First-principles data

With r2SCAN+rVV10, we obtain for 3-hexyne adsorbed on bare Ru(0001) (0.99 intact molecules per nm²) a shortest bond from adsorbate C to surface Ru of 2.10 Å, a shortest bond from adsorbate H to surface Ru of 2.07 Å, a largest change in C-C bond length on adsorption of 0.218 Å and a largest change in C-H bond length on adsorption of 0.037 Å.